At the r²SCAN+rVV10 level, (001)-oriented polar orthorhombic Hf0.5Zr0.5O2 (space group Pca2_1) between short-circuited (111)-oriented aluminum electrodes (8 cation planes thick, ordered alloy, fcc Al strained to fit the film, abrupt single-domain model, polarization counted from cubic fluorite) (remark: not checked against measurements) shows a second in-plane principal strain ε2 of the electrode lattice-matched to the film (tension positive) of -6.9 % and a maximum in-plane principal strain applied to the electrode to match the film (positive for tension) of 3.2 %. At the r²SCAN+rVV10 level, a shorted capacitor of wurtzite GaN (0001) between Co(0001) electrodes (8 cation planes thick, hcp Co strained to fit the film, abrupt single-domain model) (remark: not checked against measurements) shows a second in-plane principal strain ε2 of the electrode lattice-matched to the film (tension positive) of -2.5 % and a maximum in-plane principal strain applied to the electrode to match the film (positive for tension) of -2.5 %. According to r²SCAN+rVV10, the VN/o-HfO2/VN stack in short circuit ((001)-oriented Pca2_1 film, V-terminated (111) electrodes) (8 cation planes thick, rock-salt VN strained to fit the film, abrupt single-domain model, polarization counted from cubic fluorite) (remark: not checked against measurements) has a second in-plane principal strain ε2 of the electrode lattice-matched to the film (tension positive) of 3.8 % and a maximum in-plane principal strain applied to the electrode to match the film (positive for tension) of 4.1 %. According to r²SCAN+rVV10, (111)-oriented polar orthorhombic Hf0.5Zr0.5O2 (space group Pca2_1) between short-circuited (0001)-oriented ruthenium electrodes (6 cation planes thick, ordered alloy, at -2% biaxial strain, hcp Ru strained to fit the film, abrupt single-domain model, polarization counted from cubic fluorite) (remark: not checked against measurements) has a second in-plane principal strain ε2 of the electrode lattice-matched to the film (tension positive) of -2.1 % and a maximum in-plane principal strain applied to the electrode to match the film (positive for tension) of 0.5 %. According to r²SCAN+rVV10, the TiC/Al0.67Sc0.33N/TiC stack in short circuit ((0001)-oriented wurtzite film, Ti-terminated (111) electrodes) (8 cation planes thick, ordered alloy with zigzag chains of the rarer cation, rock-salt TiC strained to fit the film, abrupt single-domain model) (remark: not checked against measurements) has a second in-plane principal strain ε2 of the electrode lattice-matched to the film (tension positive) of 6.6 % and a maximum in-plane principal strain applied to the electrode to match the film (positive for tension) of 7.1 %. According to r²SCAN+rVV10, a shorted capacitor of polar (Pca21) Hf0.5Zr0.5O2 (001) between SrO-ended SrVO3(001) electrodes (8 cation planes thick, ordered alloy, cubic perovskite SrVO3 strained to fit the film, abrupt single-domain model, polarization counted from cubic fluorite) (remark: not checked against measurements) has a second in-plane principal strain ε2 of the electrode lattice-matched to the film (tension positive) of -6.8 % and a maximum in-plane principal strain applied to the electrode to match the film (positive for tension) of -2.9 %. According to r²SCAN+rVV10, a capacitor stack at 0 V (film: wurtzite AlN (0001), both electrodes: Zr-terminated ZrB2 (0001)) (8 cation planes thick, AlB2-type ZrB2 strained to fit the film, abrupt single-domain model) (remark: not checked against measurements) has a second in-plane principal strain ε2 of the electrode lattice-matched to the film (tension positive) of -2.0 % and a maximum in-plane principal strain applied to the electrode to match the film (positive for tension) of -2.0 %. At the r²SCAN+rVV10 level, a short-circuited thin-film capacitor of (001)-oriented P4mm PbTiO3 contacted by the RuO2 planes of two SrRuO3(001) electrodes (21 cation planes thick, ending in PbO, cubic perovskite SrRuO3 strained to fit the film, abrupt single-domain model) (remark: not checked against measurements) shows a second in-plane principal strain ε2 of the electrode lattice-matched to the film (tension positive) of -1.0 % and a maximum in-plane principal strain applied to the electrode to match the film (positive for tension) of -1.0 %. According to r²SCAN+rVV10, a shorted capacitor of polar (Pca21) HfO2 (001) between N-ended TaN(111) electrodes (8 cation planes thick, rock-salt TaN strained to fit the film, abrupt single-domain model, polarization counted from cubic fluorite) (remark: not checked against measurements) has a second in-plane principal strain ε2 of the electrode lattice-matched to the film (tension positive) of -3.1 % and a maximum in-plane principal strain applied to the electrode to match the film (positive for tension) of -2.8 %. At the r²SCAN+rVV10 level, (001)-oriented polar orthorhombic ZrO2 (space group Pca2_1) between short-circuited (111)-oriented copper electrodes (8 cation planes thick, fcc Cu strained to fit the film, abrupt single-domain model, polarization counted from cubic fluorite) (remark: not checked against measurements) shows a second in-plane principal strain ε2 of the electrode lattice-matched to the film (tension positive) of -4.4 % and a maximum in-plane principal strain applied to the electrode to match the film (positive for tension) of 1.1 %. At the r²SCAN+rVV10 level, the TaC/Al0.67Sc0.33N/TaC stack in short circuit ((0001)-oriented wurtzite film, C-terminated (111) electrodes) (8 cation planes thick, ordered alloy with zigzag chains of the rarer cation, rock-salt TaC strained to fit the film, abrupt single-domain model) (remark: not checked against measurements) shows a second in-plane principal strain ε2 of the electrode lattice-matched to the film (tension positive) of 3.3 % and a maximum in-plane principal strain applied to the electrode to match the film (positive for tension) of 3.8 %. According to r²SCAN+rVV10, the TaN/o-Hf0.5Zr0.5O2/TaN stack in short circuit ((001)-oriented Pca2_1 film, Ta-terminated (111) electrodes) (6 cation planes thick, ordered alloy, rock-salt TaN strained to fit the film, abrupt single-domain model, polarization counted from cubic fluorite) (remark: not checked against measurements) has a second in-plane principal strain ε2 of the electrode lattice-matched to the film (tension positive) of -2.6 % and a maximum in-plane principal strain applied to the electrode to match the film (positive for tension) of -2.4 %. At the r²SCAN+rVV10 level, a shorted capacitor of tetragonal (P4mm) PbTiO3 (001) between SrO-ended SrVO3(001) electrodes (17 cation planes thick, ending in TiO2, cubic perovskite SrVO3 strained to fit the film, abrupt single-domain model) (remark: not checked against measurements) shows a second in-plane principal strain ε2 of the electrode lattice-matched to the film (tension positive) of 1.5 % and a maximum in-plane principal strain applied to the electrode to match the film (positive for tension) of 1.5 %. At the r²SCAN+rVV10 level, a w-GaN(0001) capacitor (Cr(110) electrodes, shorted, V = 0) (8 cation planes thick, bcc Cr strained to fit the film, single domain) (remark: not checked against measurements) shows a second in-plane principal strain ε2 of the electrode lattice-matched to the film (tension positive) of -2.3 % and a maximum in-plane principal strain applied to the electrode to match the film (positive for tension) of -0.3 %. At the r²SCAN+rVV10 level, a shorted metal/AlN/metal structure ((0001)-oriented wurtzite film, Ru(0001) electrodes) (6 cation planes thick, hcp Ru strained to fit the film, abrupt single-domain model) (remark: not checked against measurements) shows a second in-plane principal strain ε2 of the electrode lattice-matched to the film (tension positive) of -0.5 % and a maximum in-plane principal strain applied to the electrode to match the film (positive for tension) of -0.5 %. According to r²SCAN+rVV10, a shorted capacitor of polar (Pca21) Hf0.5Zr0.5O2 (001) between W(110) electrodes (8 cation planes thick, ordered alloy, at +2% biaxial strain, bcc W strained to fit the film, abrupt single-domain model, polarization counted from cubic fluorite) (remark: not checked against measurements) has a second in-plane principal strain ε2 of the electrode lattice-matched to the film (tension positive) of 2.3 % and a maximum in-plane principal strain applied to the electrode to match the film (positive for tension) of 4.2 %. At the r²SCAN+rVV10 level, a shorted capacitor of wurtzite Al0.67Sc0.33N (0001) between Hf-ended HfN(111) electrodes (8 cation planes thick, ordered alloy with zigzag chains of the rarer cation, rock-salt HfN strained to fit the film, abrupt single-domain model) (remark: not checked against measurements) shows a second in-plane principal strain ε2 of the electrode lattice-matched to the film (tension positive) of 2.0 % and a maximum in-plane principal strain applied to the electrode to match the film (positive for tension) of 2.5 %. According to r²SCAN+rVV10, the TaN/ZnO/TaN stack in short circuit ((0001)-oriented wurtzite film, N-terminated (111) electrodes) (8 cation planes thick, rock-salt TaN strained to fit the film, abrupt single-domain model) (remark: not checked against measurements) has a second in-plane principal strain ε2 of the electrode lattice-matched to the film (tension positive) of 4.0 % and a maximum in-plane principal strain applied to the electrode to match the film (positive for tension) of 4.0 %. According to r²SCAN+rVV10, a shorted capacitor of wurtzite Ga0.67Sc0.33N (0001) between Ta-ended TaN(111) electrodes (8 cation planes thick, ordered alloy with zigzag chains of the rarer cation, rock-salt TaN strained to fit the film, single domain) (remark: not checked against measurements) has a second in-plane principal strain ε2 of the electrode lattice-matched to the film (tension positive) of 6.5 % and a maximum in-plane principal strain applied to the electrode to match the film (positive for tension) of 6.5 %. At the r²SCAN+rVV10 level, a RuAl(110)/FE-ZrO2(001) (Pca2_1)/RuAl(110) junction at zero bias (short circuit) (8 cation planes thick, CsCl-type RuAl strained to fit the film, abrupt single-domain model, polarization counted from cubic fluorite) (remark: not checked against measurements) shows a second in-plane principal strain ε2 of the electrode lattice-matched to the film (tension positive) of 2.1 % and a maximum in-plane principal strain applied to the electrode to match the film (positive for tension) of 3.9 %. At the r²SCAN+rVV10 level, a short-circuited thin-film capacitor of (001)-oriented P4mm BaTiO3 contacted by the RuO2 planes of two SrRuO3(001) electrodes (17 cation planes thick, ending in BaO, at -2% biaxial strain, cubic perovskite SrRuO3 strained to fit the film, abrupt single-domain model) (remark: not checked against measurements) shows a second in-plane principal strain ε2 of the electrode lattice-matched to the film (tension positive) of -0.9 % and a maximum in-plane principal strain applied to the electrode to match the film (positive for tension) of -0.9 %.